DFT-r2SCAN predicts that HfNi5 (space group #216) has a Hf-5d N(EF) per eV per Hf atom of 0.29 and a Ni-3d N(EF) per eV per Ni atom of 0.72. DFT-r2SCAN predicts that AgGa3Sn (space group #11) has an Ag-4d N(EF) per eV per Ag atom of 0.071, a Ga-4s N(EF) per eV per Ga atom of 0.074, a Ga-4p N(EF) per eV per Ga atom of 0.35, a Sn-5s N(EF) per eV per Sn atom of 0.086 and a Sn-5p N(EF) per eV per Sn atom of 0.46. DFT-r2SCAN gives FeNi5Sb (space group P4/mmm) a Fe-3d N(EF) per eV per Fe atom of 0.23, a Ni-3d N(EF) per eV per Ni atom of 0.63, a Sb-5s N(EF) per eV per Sb atom of 0.068 and a Sb-5p N(EF) per eV per Sb atom of 0.17. DFT-r2SCAN gives Zr5Ru (space group #123) a Zr-4d N(EF) per eV per Zr atom of 0.87 and a Ru-4d N(EF) per eV per Ru atom of 0.41. DFT-r2SCAN gives Mg4Cu3Ag (space group #123) a Cu-3d N(EF) per eV per Cu atom of 0.054 and an Ag-4d N(EF) per eV per Ag atom of 0.027. DFT-r2SCAN predicts that CaZnAl3 (space group I-4m2) has a Ca-3d N(EF) per eV per Ca atom of 0.23, a Zn-3d N(EF) per eV per Zn atom of 0.008 and an Al-3p N(EF) per eV per Al atom of 0.18. DFT-r2SCAN predicts that EuMnH5 (space group #62) has a Eu-5d N(EF) per eV per Eu atom of 0.074, a Eu-4f N(EF) per eV per Eu atom of 0.44, a Mn-3d N(EF) per eV per Mn atom of 0.41 and a H-1s N(EF) per eV per H atom of 0.008. DFT-r2SCAN gives SrMgPdZn2 (space group #44) a Sr-4d N(EF) per eV per Sr atom of 0.64, a Pd-4d N(EF) per eV per Pd atom of 0.12 and a Zn-3d N(EF) per eV per Zn atom of 0.006.